Computed values

Ba3Ca4O7 [Immm] / MACE-MPA-0 (machine-learned potential) (remark: without LO-TO splitting) / top zone-centre optical mode: 464 1/cm
SrRu2SiP [I4mm] / r2SCAN meta-GGA / formation energy per atom: -0.90 eV per atom
Cd4HgS4Te [Imm2], -2% biaxial strain in the (001) plane / r2SCAN meta-GGA (remark: without LO-TO splitting) / top zone-centre optical mode: 283 1/cm
BaZrO3 (BZO) [C2221], on the lattice of BaTiO3 / RS-DDH / calculated E_g (direct): 5.126 eV; vs experimental value: unstrained BaZrO3 (cubic perovskite, Pm-3m): smallest direct gap = 5.3 eV (Γ-Γ)
GaIn5S8 [I-4], at 2 GPa / HISS / mean density of states in a window of roughly ±0.4 eV centred on E_F: 0.200 states/eV per atom
C2InNb4Se [P-6m2] / r²SCAN-L / atomic volume: 15.4 Å^3/atom
HfNb3P2 [I4mm] / PET-OMAD-S (machine-learned potential) / atomic volume: 16.1 Å^3/atom
MnP-type PtGe [Pnma] / HSE12s / calculated bandgap energy: 0.00 eV; vs experimental value: band gap = 0 eV (B31, a metal, no gap)
PtRh2Zn [Cmmm] / HSE12 / atomic volume: 13.9 Å^3/atom
CGe2Sn [Pmm2] / optPBE-vdW / mean density of states in a window of roughly ±0.4 eV centred on E_F: 0.331 states/eV per atom
A15 V3Pt [Pm-3n], +0.75% uniaxial strain along [110] / HSE06 hybrid DFT (remark: without LO-TO splitting) / top zone-centre optical mode: 280 1/cm
CuLu2O4 [Cmce], on the lattice of La2CuO4 / MACE-MPA-0 (machine-learned potential) / min. optical phonon freq. at Γ (imag. as negative): -185.3 1/cm
Cu2S3SeSnZn [P1], +1% uniaxial strain along [010] / r2SCAN meta-GGA / atomic volume: 20.6 Å^3/atom
Ti2Sn [Cmmm] / GGA-PBEsol / min. optical phonon freq. at Γ (imag. as negative): 103.4 1/cm
AgCl6Na [R-3] / r2SCAN meta-GGA / atomic volume: 24.8 Å^3/atom
CuGa2Sc [R-3m] / GGA-PBEsol / min. optical phonon freq. at Γ (imag. as negative): 102.0 1/cm / ab-plane electron-phonon resistivity at 300 K: 20.37 uOhm cm / c-axis resistivity due to electron-phonon scattering at 300 K: 24.54 uOhm cm / λ: 0.436 / electron mean free path (EMFP) at 300 K: 6.291 nm